LC-ωPBE-D3(BJ)/SMD//B3LYP-D4 gives Si–C bond cleavage by aqueous NH<sub>2</sub>O⁻ in the low-k organosilicate cluster model Si(OH)<sub>2</sub>F-CH<sub>3</sub> (with 3 extra explicit water molecules and 1 M etchant, via an associative route) (remark: this method missed its lab check; B3LYP-D4 and ωB97M-V disagree, so the saddle may be misplaced) a largest free energy barrier at 25 °C measured from the reactants or any preceding minimum of 147.7 kJ/mol and a log10 of the Eyring rate constant per bond (s⁻¹) at 25 °C and 1 M etchant of -13.1.
HSE06 on r2SCAN+rVV10 geometries predicts that antipolar orthorhombic (Pbca) HfO2 with La on 6.25% of the cation sites and compensating vacancies on 1.56% of the O sites (clamped to the polar phase's (001) plane at +2% biaxial strain, in its own lowest orientation, one quasi-random Hf30La2O63 cell) (remark: not checked against measurements) has a ΔE<sub>HOMO</sub> relative to the polar Pca2_1 film, aligned at the anions of 0.00 eV and an E<sub>CBM</sub> − E<sub>CBM</sub>(polar Pca21 film), aligned at the anions of 0.29 eV.
DD-RSH-CAM gives Re incorporated on the In sublattice in zinc-blende InSb (remark: this method missed its lab check) a highest stable charge state of 1 e and a lowest stable charge state q of 0.00 e.
ωB97M-V//r2SCAN+rVV10 predicts that the etch step (*O)3SiF + HF(g) + NH3(g) → (*O)2SiF2 + *OH + NH3(g) (HF breaking the Si-O back bond, with NH3 as the proton's relay) on α-cristobalite SiO<sub>2</sub>(101) with 4.9 ≡Si-OH per nm² (one OH per surface Si bearing it) (simulation cell with a 1.63 nm² cross-section parallel to the surface) (remark: not checked against measurements; a better way to the gas may need less) has a desorption energy of the gaseous reaction product of 0.60 eV.
LAK on r2SCAN geometries predicts that an In atom (bonded to 5 O; 3.14 Å from the defect) at an O vacancy (charge +2; the missing O was bonded to 2 In and 1 Zn; nearest metals In at 2.4 Å, Zn at 2.6 Å, In at 2.8 Å, In at 3.0 Å and In at 3.1 Å) in amorphous InZnO_x (In/Zn = 2/1) (remark: such values missed their lab check, which had only other elements; a learned potential made the glass) has a ¹¹⁵In quadrupolar coupling constant C_Q of 255 MHz.
r2SCAN + defect scattering theory predicts that a defect pair of the N interstitial and a Ti vacancy in Ti<sub>5</sub>Si<sub>3</sub> [P6<sub>3</sub>/mcm] (vacancy on the 6g Ti site, in a hole beside the vacant site) (remark: not checked against measurements; only the initial slope, as a whole at.% may add far less; probably only metastable against splitting into two defects) has an average residual resistivity per at.% over crystal directions, dilute limit of 87.2 μΩ cm per at.%, an a-axis residual resistivity per atomic percent in the dilute limit of 109 μΩ cm per at.% and a specific residual resistivity along the c axis (dilute limit) of 43.0 μΩ cm per at.%.
PBEsol on HSE06 geometries predicts that a defect pair of Mo incorporated on the In sublattice and Si incorporated on the In sublattice in bixbyite In<sub>2</sub>O<sub>3</sub> (charge +2, spin 1, on the In site with 6 O at a mean 2.19 Å and the In site with 6 O at a mean 2.19 Å, about C1 symmetry, nucleus: In with 6 O at 2.11 to 2.35 Å, 3.42 Å from the atom with the most spin) has a ¹¹⁵In nuclear quadrupole coupling constant of 214 MHz and a ∫(ρ↑ − ρ↓) dV over the atom's Voronoi cell of 0.012 electrons.
HSE06 gives Ba incorporated on the In sublattice in ordered In<sub>0.25</sub>Al<sub>0.75</sub>P [P-43m] (ordered alloy, elemental reference states for all atomic chemical potentials) (remark: not checked against measurements) a formation energy ΔE<sub>f</sub> with the Fermi level at the center of the bandgap of 1.74 eV, a thermodynamically stable charge state at E<sub>F</sub> = E<sub>VBM</sub> + E<sub>g</sub>/2 of -1 e, a defect formation energy ΔH<sub>D</sub>,q (q = +1, E<sub>F</sub> = E<sub>V</sub>) of 1.18 eV, a defect formation energy ΔH<sub>D</sub>,q (q = 0, E<sub>F</sub> = E<sub>V</sub>) of 1.96 eV and a defect formation energy ΔH<sub>D</sub>,q (q = -1, E<sub>F</sub> = E<sub>V</sub>) of 2.94 eV.
DD-PBE0 on HSE06 geometries predicts that a defect pair of Cl incorporated on the O sublattice and Si incorporated on the Al sublattice in α-Al<sub>2</sub>O<sub>3</sub> (charge +1, spin 1/2, about C1 symmetry, nucleus: Cl with 3 Al at 2.12 to 2.23 Å and 1 Si at 2.38 Å, part of the defect, 2.38 Å from the atom with the most spin) (remark: this charge is never the stable one; the isotropic part lacks core polarization) has an isotropic part of the ³⁵Cl hyperfine interaction of 74.2 MHz and an anisotropic ³⁵Cl hyperfine parameter b (A∥ = a + 2b) of 10.9 MHz.
G0W0@ωB97X-D3(BJ)//ωB97X-D3(BJ) predicts that gaseous Zr(MeCp)2(OMe) (name: methoxobis(methylcyclopentadienyl)zirconium) (remark: not checked against measurements) has a binding energy of occupied level 13, counted from the highest, with levels of like energy grouped of 14.4 eV, a binding energy of occupied level 14, counted from the highest, with levels of like energy grouped of 14.4 eV, a binding energy of occupied level 15, counted from the highest, with levels of like energy grouped of 14.8 eV, a binding energy of occupied level 16, counted from the highest, with levels of like energy grouped of 16.5 eV, a binding energy of occupied level 17, counted from the highest, with levels of like energy grouped of 17.5 eV and a binding energy of occupied level 18, counted from the highest, with levels of like energy grouped of 17.9 eV.
B3LYP-D4/C-PCM predicts that the third transition state in the aqueous cleavage of the Si-Si bond of Si(NH2)3-SiH3 (a cluster model of silicon-rich nitride) by HF2⁻ (3 further explicit waters, etchant at 1 mol/L, associative path; at this point: Si-Si breaks) has a Si(central)–Si(leaving) bond length of 3.192 Å and a magnitude of the imaginary vibrational frequency of 133 cm⁻¹.
transition-state theory with Eckart tunneling on PW6B95-D3(BJ)//ωB97X-D3(BJ) gives the gas-phase protolysis TiCl4 + CH3SH → Ti(CH3S)Cl3 + HCl (remark: the same calculation in ωB97M-V missed its lab check on rates) a common logarithm of the high-pressure limiting rate coefficient in cm³ molecule⁻¹ s⁻¹ at 100 °C of -23.8, a common logarithm of the high-pressure limiting rate coefficient in cm³ molecule⁻¹ s⁻¹ at 200 °C of -21.7, a common logarithm of the high-pressure limiting rate coefficient in cm³ molecule⁻¹ s⁻¹ at 300 °C of -20.2 and a common logarithm of the high-pressure limiting rate coefficient in cm³ molecule⁻¹ s⁻¹ at 400 °C of -19.2.
B3LYP-D4/C-PCM predicts that the intermediate in the aqueous cleavage of the B-O bond of B(OH)2-OSi(OH)3 (a cluster model of borosilicate glass) by OH⁻ (1 further explicit water, etchant at 1 mol/L, associative path; at this point: adduct) has a length of the B–O bond to the leaving group of 1.489 Å.
r2SCAN ΔSCF on r2SCAN+rVV10 geometries gives a surface Hf atom (bonded to 3 O and 4 F, and to Cl of the adsorbate; 2.0 Å below the adsorbate-free surface's top heavy atom) beside intact adsorbed ZrCl4 on fluorinated monoclinic HfO2(-111), with 18.3 F per nm² (coverage 0.76 per nm²) (remark: its lab check passed, but had no case like this; the surface is metastable, as it has a lower form; partly dissociated, with a bond stretched by over 18%; less sure for a transition metal in a compound) a Hf 4f7/2 XPS shift due to initial-state effects, measured from the substrate's own peak of 0.92 eV.
r2SCAN with a full core hole predicts that an O atom (neighbours Ga at 1.85 Å (which has 4 O), Ga at 1.87 Å (4 O), In at 2.05 Å (5 O)) in amorphous phase of In-Ga-Zn-O with 2:2:1 cation stoichiometry (quenched sample no. 8, free of defects, convolved with a 1 eV broadening function, energies calibrated on the observed peak of ZnO) (remark: not checked against measurements; a learned potential made the glass) has an O K-edge absorption cross section at the 1st of 3 peaks of 0.86 Mb, an O K-edge absorption cross section at the 2nd of 3 peaks of 1.29 Mb and an O K-edge XANES peak cross-section (peak 3 of 3) of 0.46 Mb.
harmonic transition-state theory on r2SCAN+rVV10//rev-vdW-DF2 gives the decomposition of Co(CO)<sub>4</sub>* to Co(CO)<sub>3</sub>* + CO* on the (100) face of CoSi terminated by both cobalt and silicon and carrying 20.5 Co adatoms per square nanometer (1.17 nm² of surface per periodic cell) (remark: the same calculation in rev-vdW-DF2 missed its lab check on clean surfaces' barriers; the energy of spin polarization is rev-vdW-DF2's; the slab's lower magnetic state isn't used; may be too fast, as any rise to the separated fragments isn't counted) a log10 of the reactive sticking coefficient at 300 °C of 0.0.